Computed values

tetragonal (P42/nmc) HfO$_2$ co-doped with 6.25 at.% Y and 6.25 at.% P (cation basis), stress-free, one quasi-random Hf28Y2P2O64 cell / r2SCAN meta-GGA (remark: the same calculation in r2SCAN+rVV10 missed its lab check; the tetragonal cell is distorted, and is tetragonal only on average) / mean static relative permittivity at constant strain: 30.7 / lowest eigenvalue of the clamped static dielectric tensor: 22.5 / middle principal static relative permittivity at fixed strain: 33.6 / largest principal static dielectric constant at fixed strain: 36.1
amorphous In2O3, In atom (bonded to 5 O at 2.09 to 2.23 Å) (the higher in coupling of 2 such), defect-free, quenched sample 7 / LAK on r²SCAN geometries (remark: such values missed their lab check, which had only other elements; a learned potential made the glass) / ¹¹⁵In nuclear quadrupole coupling constant (C_Q): 250 MHz
B/P co-doped amorphous silica (3 B and 2 P per 14 Si, Si$_{28}$B$_6$P$_4$O$_{75}$ supercell), reaction P=O + H2 → P(H)-OH of one molecule with one P=O bond, at one 1.46 Å bond picked as typical, with the attacked P bonded to 4 O, and the double bond's O to 1 P / PBE0-D3(BJ) on r²SCAN+rVV10 geometries (remark: not checked against measurements; the glass is a bond-switching model) / pre-reactive complex energy relative to the separated reactants (free molecule and empty glass): -0.12 eV
an extra Rh atom in silicon-rich hydrogenated amorphous silicon nitride (SiN:H) with 13% H, charge +1, mean over cells / HSE06 on r²SCAN geometries (remark: not checked against measurements; the glass is a bond-switching model; an electronic state is unsure; a lower path may be missing; the glass settles at the lowest site, which raises the barrier) / barrier to diffuse 10 Å from its lowest-energy site: 3.13 eV
clean β-Si$_3$N$_4$(0001) surface, surface Si atom (bonded to 3 N, and to N of the adsorbate; 0.2 Å below the adsorbate-free surface's top heavy atom; Si-N 1.73 to 1.76 Å, Si-adsorbate N 1.81 Å) beside intact adsorbed SiH2(NEt2)2, coverage 0.67 per nm² / PBEsol ΔSCF on r²SCAN+rVV10 geometries (remark: its lab check passed, but had no case like this; the surface is metastable, as it has a lower form; partly dissociated, with a bond stretched by over 18%; at best metastable, as a reacted form is lower) / binding energy E$_b$ of the silicon 2p3/2 level with respect to the vacuum level of the surface without adsorbates (calibrated to one measured line): 107.52 eV / Si 2p3/2 core-level shift with respect to the substrate line: 0.79 eV
a-GaZnO (Ga:Zn = 1:2), Zn atom (bonded to 4 O; to 5 O without the defect; 2.26 Å from the defect) at an O vacancy holding two H (charge +2; as one H on metal and a hydroxyl; the missing O was bonded to 1 Ga and 3 Zn; nearest metals Ga at 1.7 Å, Zn at 2.3 Å, Zn at 2.8 Å, Zn at 3.0 Å and Zn at 3.4 Å) / r2SCAN meta-GGA (remark: such values missed their lab check; a learned potential made the glass) / ⁶⁷Zn NMR quadrupolar coupling parameter C_Q: -27.9 MHz / EFG tensor asymmetry: 0.58
Ca diffusion along the coincident-site Rh(111)/Al$_2$O$_3$(0001) heterointerface (Al-terminated α-Al$_2$O$_3$), matched at 3:1 surface cells, rotated by 30°, Al2O3 strained by -2.2% and -2.2% / RPBE (remark: the same calculation in r2SCAN missed its lab check; an idealized interface; the cell's two interfaces act on each other across the thin layer) / Q ∥ [$\bar{1}$01] (incl. any defect formation): 2.05 eV / Q ∥ [1$\bar{2}$1] (incl. any defect formation): 2.05 eV / minimum activation energy over directions, referenced to bulk diffusion: -0.86 eV / effective boundary activation energy with segregation, Q$_{gb}$ + E$_{seg}$, minus the bulk activation energy (lowest-Q direction): -3.07 eV
amorphous In-Zn oxide (In:Zn = 1:5), In atom (with a share of the trapped electrons; neighbours O at 2.08, 2.16 and 2.24 Å; nearest metal Zn at 2.68 Å; 1.25 Å from the defect) at an O vacancy (charge 0; the missing O was bonded to 2 In and 2 Zn; nearest metals In at 1.2 Å, Zn at 2.0 Å, In at 2.5 Å, Zn at 2.7 Å and Zn at 3.6 Å) / LAK on r²SCAN geometries (remark: such values missed their lab check, which had only other elements; a learned potential made the glass) / ¹¹⁵In nuclear quadrupole coupling constant (C_Q): 271 MHz / EFG tensor asymmetry: 0.77
amorphous Si$_{40}$O$_{70}$ cell representing SiOₓ at x = 1.75, reaction Si-O + HBr → Si-Br + H-O of one molecule with one Si-O bond, mean over 3 typical bonds / PBE0-D3(BJ) on r²SCAN+rVV10 geometries (remark: barely checked against measurements; the glass is a bond-switching model; probably about 0.2 eV too low, to judge by coupled cluster on molecules; at some sites the attacked bond doesn't fully break; at some sites a higher saddle may lie on the way) / transition-state energy relative to the gas-phase molecule and pristine glass: 1.58 eV / barrier height from the molecule's lowest-energy configuration adjacent to the bond: 1.42 eV
sublimation Mg2(NiPr2)2(tBu)2(s) → Mg2(NiPr2)2(tBu)2(g), molecular crystal, space group P21/c, 4 formula units per primitive cell / PBE0-D4//rev-vdW-DF2 (remark: the same calculation in rev-vdW-DF2 missed its lab check on differences between like compounds) / static sublimation energy without vibrational contributions: 107.8 kJ mol⁻¹ / heat of sublimation at 298 K (approximated as static energy − 2RT): 102.9 kJ mol⁻¹ / D4 London dispersion contribution to the sublimation energy (no vibrations): 124.4 kJ mol⁻¹
the reaction Rh(CH2CHCH2)(CO)2* → Rh(CH2CHCH2)(CO)* + CO* on Al/Rh-terminated RhAl(110) precovered with 5.9 CH3 per nm², 1.01 nm² cell / r²SCAN+rVV10//rev-vdW-DF2 (remark: the same calculation in rev-vdW-DF2 missed its lab check on clean surfaces' barriers; the saddle has no imaginary mode on a rigid slab) / intrinsic activation energy of the surface step, from the adsorbed reactant: 0.36 eV / saddle-point energy with respect to the gaseous reactant: -2.31 eV / TS energy shift, covered minus clean surface, gas-referenced: 0.75 eV
hydroxylated α-Al$_2$O$_3$(0001) (15.3 bridging OH/nm²), Al atom (in C4H13AlN; bonded to 2 H and N, and to 2 O of the surface) of the adsorbed product of the step O-H* + AlH3(NEtMe2) → O-AlH2(NEtMe2)* + H2, coverage 0.73 per nm² / r²SCAN+rVV10 (remark: the product may have lower forms) / smallest bond length d(Al–H): 1.62 angstrom / longest Al–H bond: 1.63 angstrom / length of the Al–N bond: 2.18 angstrom / shortest Al(adsorbate)–O(surface) bond length: 1.79 angstrom / Al-O bond length to surface (max): 2.02 angstrom / height along the surface normal, measured from the adsorbate-free slab's topmost heavy atom: 1.5 angstrom
a-InGaO (In:Ga = 1:1), In atom (bonded to 6 O; 3.06 Å from the defect) at interstitial H (charge -1; as H on metal; nearest metals In at 1.8 Å, In at 2.1 Å, In at 3.1 Å, Ga at 3.3 Å and Ga at 3.3 Å) / HSE06 on r²SCAN geometries (remark: such values missed their lab check, which had only other elements; a learned potential made the glass; usually not the lowest form at this charge; includes a lasting rearrangement of the glass) / ¹¹⁵In nuclear quadrupole coupling constant (C_Q): -208 MHz
gas-phase ligand exchange between NbHF$_4$ and AlH$_3$ to form NbH$_2$F$_3$ and AlH$_2$F / collision-limit rate theory on ωB97M-V//ωB97X-D3(BJ) (remark: not checked against measurements; no saddle was found, and the real rate may be far lower; the pair may be trapped as a complex) / upper limit to log₁₀ k at 100 °C (high-pressure limit, k in cm³ molecule⁻¹ s⁻¹): -9.4 / upper limit to log₁₀ k at 200 °C (high-pressure limit, k in cm³ molecule⁻¹ s⁻¹): -9.3 / upper limit to log₁₀ k at 300 °C (high-pressure limit, k in cm³ molecule⁻¹ s⁻¹): -9.3 / upper limit to log₁₀ k at 400 °C (high-pressure limit, k in cm³ molecule⁻¹ s⁻¹): -9.2
clean (100) facet of the cubic polymorph of TaN (distorted structure), surface Ta atom (bonded to H and 5 N; 0.6 Å below the adsorbate-free surface's top heavy atom) beside intact adsorbed SiH(NMe2)3, coverage 0.65 per nm² / r²SCAN ΔSCF on r²SCAN+rVV10 geometries (remark: its lab check passed, but had no case like this; the thin slab distorts; the surface is metastable, as it has a lower form; the slab is probably too thin, so it may be 0.4 eV off) / Ta 4f7/2 core-level shift with respect to the substrate line: -0.17 eV / Ta 4f7/2 XPS shift due to initial-state effects, measured from the substrate's own peak: -0.32 eV / final-state contribution to the Ta 4f7/2 core-level shift relative to the substrate peak: 0.15 eV
hydroxylated α-cristobalite SiO$_2$(101) (single silanols, 4.9 OH/nm²), band of the bend of CH bonded to two C and Ru (the 2nd highest in wavenumber of 5 such; one mode per cell) at the reacting site before the step O-Ru(C5H5)* + H2O → O-Ru(OH)* + CpH (earlier: RuCp2 binds at O-H and loses Cp as CpH), 1.6 nm² cell / r²SCAN+rVV10 (remark: not checked against measurements) / surface-normal component of the infrared intensity per cell: 0.0 km/mol
initially unpassivated silicon (111), 2×2 adatom model with rest atoms, after adsorbing 2.6 fluorine atoms per nm², 1.53 nm² cell / r²SCAN+rVV10 (remark: a rebuilt layer, which a real surface needn't reach; this method missed its lab check on level shifts) / highest occupied energy level in the top half of the slab with respect to vacuum: -5.16 eV / LUMO energy of the top half of the slab with respect to the vacuum level: -4.55 eV
aqueous-phase Si–C bond cleavage by H2O in a SiF$_3$-CH$_3$ cluster model of low-k organosilicate glass, 6 further explicit waters, in pure water, associative path / r²SCAN-D4/SMD//B3LYP-D4 (remark: this method missed its lab check) / Gibbs energy change ΔG for forming the prereaction complex from the separated reactants at 25 °C: 23.8 kJ mol⁻¹ / G(TS1) − G(separated reactants) for Si–O formation at 25 °C: 34.6 kJ mol⁻¹ / ΔG for forming the first intermediate, an adduct, from the separate reactants at 25 °C: 24.9 kJ mol⁻¹ / G$_{rel}$ of intermediate 2 (adduct, 25 °C, reference: reactants at infinite separation): 14.3 kJ mol⁻¹ / relative free energy of the third TS with respect to the separated reactants, Si-C scission and H transfer at 25 °C: 124.4 kJ mol⁻¹ / relative Gibbs energy of the post-reaction complex (25 °C, separated reactants as zero): -80.0 kJ mol⁻¹
the gas-phase protolysis Rh(EtCp)(chd) + HCl → Rh(chd)Cl + EtCpH, EtCpH: 1-ethylcyclopentadiene, chd: 1,3-cyclohexadiene / PW6B95-D3(BJ)//ωB97X-D3(BJ) (remark: the same calculation in ωB97M-V missed its lab check on activation energies; the saddle lies below the separated products) / activation enthalpy at 298 K relative to the separated reactants on the singlet surface: 79.3 kJ mol⁻¹
GeSe in non-crystalline form, reaction Ge-Ge + HF → Ge-F + H-Ge of one molecule with one Ge-Ge bond, at one 2.5 Å bond picked as typical, with the attacked Ge bonded to 2 Se and 2 Ge, and the leaving Ge to 2 Se and 2 Ge at angles of 92°, 99° and 144° to the bond, in the product / r²SCAN+rVV10 (remark: a learned potential made the glass) / Ge–Ge distance between the attacked center and the leaving atom: 3.38 angstrom / interatomic distance from the attacked Ge center to the F of the reacting molecule: 1.81 angstrom / d(F_molecule–H_transferred): 2.34 angstrom / distance between the leaving-group germanium and the transferring hydrogen: 1.54 angstrom
aqueous-phase deprotonation [Bi(CH$_3$N$_5$)(OH)(H$_2$O)$_5$]²⁺ → [Bi(CH$_3$N$_5$)(OH)$_2$(H$_2$O)$_3$]⁺ + H⁺ + H$_2$O, ligand, in any protonation state: 5-aminotetrazolate / ωB97M-V/SMD//B3LYP-D4 with no outer waters and a literature proton hydration energy (remark: this method missed its lab check; the method's mean absolute error on like measurements is 4.1 log units) / dissociation constant (pKa, 25 °C): -0.6 / standard reaction free energy ΔG° at 25 °C: -3.5 kJ mol⁻¹
GaN, tungsten at an interstitial site (W$_{i}$), charge +2, spin 1, about Cs symmetry, nucleus: Ga with 4 N at 1.93 to 2.00 Å, 4.54 Å from the atom with the most spin / HSE06 hybrid DFT (remark: the isotropic part lacks core polarization) / ⁶⁹Ga isotropic hyperfine coupling: 42.6 MHz / axial hyperfine coupling constant b of ⁶⁹Ga (with A∥ = a + 2b): 2.68 MHz
O vacancy near an interface of the HfO$_2$/SiO$_2$/Si(110) stack, 0.1 Å into the amorphous HfO2 from interface 2, the first interface of SiO2 with HfO2, at a site bonded to 2 Hf + 1 Si / HSE06 hybrid DFT (remark: one site in one model; shallow levels aren't counted; a nearby site is lower; a lower state of another sort isn't counted; a lower structure may be missing) / stable charge state q for E$_F$ = E$_V$ (Si): 2 e / defect charge state with the Fermi level at the Si conduction band edge: 0.00 e
a-InZnO (In:Zn = 1:2), O atom (neighbours Zn at 1.93 Å (which has 4 O), Zn at 1.94 Å (4 O), Zn at 2.01 Å (5 O), Zn at 2.46 Å (4 O)), defect-free, quenched sample 7, rearranged to a lower form, 1 eV broadening, energy scale calibrated to ZnO's measured peak / r²SCAN with a full core hole (remark: such values missed their lab check; a learned potential made the glass) / O K-edge onset energy (σ = 0.25 Mb): 531.64 eV / centroid energy of the O K-edge absorption spectrum between 528 and 548 eV: 538.61 eV / O K-edge XANES peak energy (peak 1 of 2): 533.5 eV / O K-edge XAS peak position (peak 2 of 2): 544.4 eV
pristine Ru(0001), surface Ru atom (bonded to 9 Ru, and to C and Co of the adsorbate; level with the adsorbate-free surface's top heavy atom) beside intact adsorbed Co(CO)3(NO), coverage 0.99 per nm² / r²SCAN+rVV10 (remark: partly dissociated, with a bond stretched by over 18%) / shortest Ru-Ru bond distance: 2.59 angstrom / maximum bond distance r$_{max}$(Ru–Ru): 2.77 angstrom / distance from surface Ru to the bonded C atom of the adsorbate: 2.04 angstrom / distance from surface Ru to the bonded Co atom of the adsorbate: 2.58 angstrom
Ga on Hf's site near the interface of amorphous HfO2 on amorphous InGaZn4O7, 1.0 Å into the amorphous HfO2 from interface 1, at a site bonded to 7 O / HSE06 hybrid DFT (remark: one site in one model; includes a wider rearrangement of the stack; involves a charge at which the stack's own anions bond to each other; not converged with the cell's size; this method missed its lab check; includes rebonding) / ΔQ between the relaxed geometries of charge states +1 and -1: 23.3 amu^½ Å
reconstructed F-terminated a-HfO$_2$ surface, recoil ejection of F from the surface, kick along the outward normal to the F atom, which has 2 F-Hf bonds to the surface and lies 1.66 Å below the highest atom, 1.19 nm² cell at 0 K / r²SCAN+rVV10 on r²SCAN geometries (remark: not checked against measurements; a learned potential made the glass) / unrelaxed removal energy of neutral F (all atoms fixed): 7.60 eV
a-InGaZnO (In:Ga:Zn = 5:1:6), O atom (bonded to 2 In, 1 Ga and 1 Zn at 1.86 to 2.35 Å), defect-free, quenched sample 5 / r²SCAN with semicore states (remark: such values missed their lab check; a learned potential made the glass) / C_Q(¹⁷O): 2.73 MHz
SiH3SiH2 adsorbed on Co/Si-terminated CoSi(100) precovered with 1.9 (EtCp) per nm², 1.56 nm² cell / r²SCAN+rVV10//rev-vdW-DF2 (remark: the same calculation in rev-vdW-DF2 missed its lab check on clean surfaces; the slab's lower magnetic state isn't used; the clean surface's cell may differ in width) / change in adsorption energy relative to the clean surface (positive = weaker binding): 0.00 eV
interstitial O near the interface of SiO2 on Si0.5Ge0.5(001) strained to Si, 3.7 Å into the amorphous SiO2 from interface 2, bonded to 1 O + 1 Si at charge 0, bonded to 2 Si at charge -2 / HISS (remark: one site in one model; one charge is only metastable; not converged with the cell's size; its depth differs with its charge; the same calculation in HSE06 missed its lab check) / ε(0/-2) − E$_{VBM}$, Si$_{0.5}$Ge$_{0.5}$: -0.18 eV / ε(-1/-2) − E$_{VBM}$, Si$_{0.5}$Ge$_{0.5}$: -0.11 eV
zircon-type ZrSiO$_4$, hydrogen at an interstitial site neighboring a zirconium monovacancy (H$_{i}$–V$_{Zr}$), charge -1, C1 symmetry, local vibrational mode: the 3rd highest of 3, in a phonon gap / RPBE at r²SCAN's lattice (remark: its lab check passed, but had no case like this; may lie within the host's longitudinal optical band) / ν$_{harm}$: 697 cm-1
gaseous AlOCl2, name: dichlorooxoaluminium / binary-encounter-Bethe (BEB) theory on Hartree-Fock orbitals with an ωB97M-V threshold (remark: this method missed its lab check) / peak total electron-impact ionisation cross-section: 9.29 Å²